Calculated properties

With r2SCAN, we obtain for Mg2CdHg5Se2Te6 in P1 a ρ of 6.467 g/cc, an average distance from each atom to its closest neighbor of 2.744 Å, a cell parameter a of 8.735 Å, a lattice constant b of 8.744 Å, a length of lattice vector c of 9.087 Å and a mean nearest-neighbour (NN) distance of cadmium for a coordination number of 4 of 2.781 Å.
With LDA, we obtain for the (10-11) surface of Au8AgZn6 in R-3 (11.9 Å film) (remark: doubtful: the cells may differ in a second way, such as a distortion that only some of them made, so their differences needn't come from the stated change) a vacuum work function of 4.38 eV.
Calculations on a neutral Hf_{Fe} center in HfTiFe2Ir2Ga2 in P-4m2 (simulation box of 32 atoms) with r2SCAN (remark: doubtful) yield a DOS within ~0.4 eV of EF of 0.331 states/eV per atom, a degree of spin polarisation around EF of 49.57 %, a total spin moment ms of the cell of 2.23 μB and a max. atomic spin moment ms of 1.292 μB.
With HSE06+D3(BJ), we obtain for a neutral Br_{i} center in TaCl3Br in Immm (simulation box of 30 atoms) a calculated largest gap near EF of 1.383 eV, a calculated energy gap between occupied and unoccupied states of 1.383 eV, a total spin moment ms of the cell of 1 μB and a max. atomic spin moment ms of 0.314 μB.
With r2SCAN+D3(BJ), we obtain for a Cd_{Sn} center in 4H-SnS2 in P6_3mc (substituted fraction x = 1/18) a total spin moment ms of the cell of 2 μB and a max. atomic spin moment ms of 0.236 μB.
With PBEsol, we obtain for a Sb_{Sn} center (site 5 of 7) in ordered Sn0.4375Ge0.375Si0.1875 in P3m1 (substituted fraction x = 1/21) a DOS within ~0.4 eV of EF of 0.211 states/eV per atom.
With rev-vdW-DF2, we obtain for a neutral V_{Zn} center (site 3 of 5) in MgZn5S2Se4 in Cm (24-atom supercell, elemental reference states) (remark: doubtful: it includes the strain energy of another functional's geometry) an energy of formation of 3.77 eV.
With r2SCAN+D3(BJ)-ATM, we obtain for a Te_{S} center (site 1 of 4) in RbSbS2 in P-1 (substituted fraction x = 1/16) a calculated largest gap near EF of 1.941 eV and a calculated energy gap between occupied and unoccupied states of 1.941 eV.